DFT results

rev-vdW-DF2 predicts that Hf1 Se3 Te1 V1 (Pm) (antiferromagnetic order between adjacent (001) planes) has a volume of 23.5 Å³ per atom.
r2SCAN+D3(BJ) gives xenon difluoride (I4/mmm) (under 2 GPa pressure) a calculated smallest valence-to-conduction band gap at the same k-point of 2.926 eV.
DFT (r2SCAN) gives Br6 Cr1 Cs2 (Fm3̄m) a lattice parameter a of 10.72 Å, a mass density of 4.293 g/cm³, an avg. NN distance r_NN of 2.789 Å, a shortest bond length from Cr to its first coordination sphere of 2.501 Å and a maximum first-shell bond length around chromium of 2.501 Å.
PET-MAD-S 1.6 (machine-learned potential) predicts that Hf2CTe (P63/mmc) has an incompressibility of 140 GPa.
hybrid DFT (HSE06) predicts that Mg1 Ni2 Si2 Sr1 (P3̄m1) (cell parameters taken from SrMgPt₂Si₂) has a calculated band gap of 0.00 eV.
rVV10 predicts that Ca1 I3 In1 (P2₁/m) has a calculated band gap of 2.50 eV.
AM05 predicts that I5 K1 Na4 (Immm) has a formation energy per atom of -1.35 eV atom⁻¹.
r2SCAN+D3(BJ)-ATM predicts that C₆H₁₁AuCl₂S₃ (P2₁2₁2₁) (uniaxial strain ε = +2% along [001]) has a CBM effective mass of 2.50 mₑ.
HLE17 gives wolframite-type InVO4 (P2/c) (-1% biaxial strain in the (100) plane) (remark: doubtful) a CBM effective mass of 3.14 mₑ.
hybrid DFT (HSE06) predicts that Hf3 Mn1 Sc3 Se1 Te1 (P6̄) (ferromagnetic) has a total magnetic moment per atom of 0.29 Bohr magnetons per atom.
DFT (LDA) predicts that Cd2 Hg1 Mg1 Te4 (P3m1) (40% unlike-species pairs, P3m1 ordering) has a volume of 33.3 Å³ per atom.
hybrid DFT (HSE06) predicts that Ag1 Cd4 Cu1 (C2/m) (cell parameters taken from AgCuZn₄) has a density of electronic states g(E) within roughly 0.2 eV on either side of the Fermi level of 0.159 states/eV per atom.
WC gives Mg1 S6 Zn5 (C222) (uniaxial strain ε = -3% along [001]) a strong optical absorption onset E_onset at 10 μm⁻¹ of 3.599 eV, a reflectivity R(λ = 589 nm) of 21.45 %, an index of refraction at 589 nm of 2.725, a k (589 nm) of 0.011, an index of refraction at 193 nm of 2.195 and a k (193 nm) of 2.117.
DFT-PBEsol predicts that Se4 Si1 Y5 (I4/m) has an elastic stiffness constant C33 of 218.0 GPa, an elastic stiffness constant C44 of 30.47 GPa, a Hill-averaged Poisson ratio of 0.258, a polycrystalline longitudinal elastic wave velocity v_l of 5.086 km s⁻¹, a transverse acoustic velocity v_T in polycrystalline form of 2.904 km s⁻¹ and an elastic Debye temperature θ_D of 336.3 K.
DFT (LDA) gives KLi3S2 (R-3m) (remark: doubtful: it includes the strain energy of another functional's geometry) a formation energy per atom of -1.30 eV atom⁻¹.
PET-MAD-S 1.6 (machine-learned potential) gives K1 S2 Sc1 (C2) a lowest optical phonon frequency at Γ (imaginary shown as negative) of 36.41 cm-1.